Relaxed structures from a DFT study of the aqueous oxidation of the Si-C bond of Si(OSiH3)(OH)2-CH3 (a cluster model of a low-k organosilicate) by H2O2; 3 further explicit waters, multistep oxidation

They can include metastable forms and fragments. Learned potentials proposed many of the starting structures.

The reactants' complex (1 C, 16 H, 8 O and 2 Si atoms, singlet), relaxed in B3LYP-D4 in a continuum of water:
27
pbc="F F F"
O 1.877 -1.218 -0.153
Si 1.485 0.218 -0.836
O 0.417 0.041 -2.07
O 0.751 1.122 0.357
Si 0.14 2.649 0.569
C 2.999 1.065 -1.447
O -0.8 -3.09 1.286
O -0.206 -2.983 -0.022
O -0.578 -0.543 2.185
O -2.913 -0.024 0.785
O -1.842 -1.313 -1.324
H 1.163 -1.894 -0.042
H -0.439 -0.418 -1.881
H -0.22 2.785 1.997
H -1.065 2.835 -0.275
H 1.163 3.656 0.2
H 2.754 2.065 -1.84
H 3.73 1.187 -0.631
H 3.473 0.484 -2.253
H -0.376 -0.359 3.115
H -0.888 -2.473 -0.546
H 0.039 0.008 1.656
H -0.661 -2.183 1.67
H -2.148 -0.124 1.397
H -3.018 0.931 0.662
H -2.319 -0.81 -0.609
H -2.518 -1.612 -1.951

The products' complex (1 C, 16 H, 8 O and 2 Si atoms, singlet), relaxed in B3LYP-D4 in a continuum of water:
27
pbc="F F F"
O 1.403 0.38 -1.289
Si 0.386 -0.792 -0.808
O -1.147 -0.594 -1.299
O 0.963 -2.181 -1.418
Si 0.867 -3.821 -1.52
C 1.494 -1.119 1.666
O 0.344 -0.893 0.84
O -2.135 1.866 -1.558
O -1.611 0.409 2.231
O -1.299 2.731 0.893
O 1.297 2.701 0.027
H 1.368 1.263 -0.823
H -1.515 0.328 -1.415
H -0.193 -4.201 -2.485
H 2.176 -4.328 -1.99
H 0.552 -4.395 -0.19
H 1.994 -2.059 1.386
H 1.154 -1.19 2.708
H 2.209 -0.286 1.574
H 0.373 2.791 0.368
H -1.875 2.291 -0.704
H -0.952 -0.129 1.728
H -2.468 -0.006 2.049
H -1.467 1.922 1.449
H -1.679 3.48 1.375
H -1.667 2.365 -2.244
H 1.428 3.467 -0.553

An intermediate (1 C, 16 H, 8 O and 2 Si atoms, singlet), relaxed in B3LYP-D4 in a continuum of water:
27
pbc="F F F"
O -0.577 0.967 0.388
Si 0.837 0.004 0.354
O 2.144 0.62 -0.533
O 1.402 0.758 1.838
Si 2.154 0.412 3.234
C 0.753 -1.741 1.042
O 0.273 -0.714 -1.266
O 0.384 0.19 -2.404
O -1.894 1.596 -2.999
O -2.142 -1.819 -1.488
O -2.76 0.572 -0.81
H -0.616 1.542 1.168
H 2.691 1.241 -0.034
H 3.392 -0.388 3.019
H 2.536 1.679 3.912
H 1.281 -0.357 4.163
H 0.2 -1.74 1.995
H 1.776 -2.094 1.26
H 0.285 -2.472 0.369
H -1.188 -1.526 -1.421
H 1.22 0.657 -2.182
H -1.746 2.554 -2.968
H -2.563 1.053 -1.692
H -2.255 -2.502 -0.81
H -2.681 -0.424 -1.046
H -1.01 1.184 -2.832
H -1.896 0.749 -0.257

An intermediate (1 C, 16 H, 8 O and 2 Si atoms, singlet), relaxed in B3LYP-D4 in a continuum of water:
27
pbc="F F F"
O 1.764 0.48 -0.435
Si 0.665 -0.815 -0.363
O -0.319 -1.082 -1.702
O 1.859 -1.945 -0.929
Si 1.87 -3.246 -1.905
C 0.373 -1.676 1.279
O -0.632 0.459 0.304
O -1.03 1.506 -0.64
O -3.065 2.4 0.49
O 0.954 2.978 -0.411
O -1.78 1.358 2.626
H 2.615 0.21 -0.811
H -1.145 -0.58 -1.709
H 0.752 -4.184 -1.607
H 1.78 -2.878 -3.345
H 3.148 -3.98 -1.705
H 1.342 -1.799 1.789
H -0.015 -2.688 1.076
H -0.321 -1.175 1.968
H -3.88 1.913 0.284
H -1.935 1.888 -0.229
H -2.799 2.117 1.404
H -1.221 0.983 1.903
H 1.018 3.399 0.461
H 1.482 2.133 -0.352
H -0.274 2.248 -0.542
H -1.203 1.975 3.102
